Calculated properties

3C-SiC, Fe(Si), 3C polytype, charge +2, spin 1, about Td symmetry, nucleus: C with 1 Fe at 1.91 Å and 3 Si at 1.92 Å, 1.91 Å from the atom with the most spin, mean of 4 alike / HSE06 (remark: may be spin-contaminated) / isotropic HFCC for ¹³C: -12.5 MHz / axial component b of the carbon-13 hyperfine tensor (A∥ = a + 2b): -6.29 MHz / spin density integrated over the atom's Voronoi cell: -0.153 electrons / s contribution to the site's PAW-sphere spin magnetisation: -0.007 electrons / site-projected net spin of p character (PAW sphere): -0.099 electrons
C (Fd-3m), Ge on C's site next to a vacancy of C, charge 0, spin 1, about D3d symmetry, nucleus: C with 4 C at 1.53 to 1.55 Å, 2.44 Å from the atom with the most spin, mean of 12 alike / PBEsol on HSE06 geometries / isotropic HFCC for ¹³C: 3.91 MHz / axial component b of the carbon-13 hyperfine tensor (A∥ = a + 2b): 1.25 MHz / spin density integrated over the atom's Voronoi cell: 0.017 electrons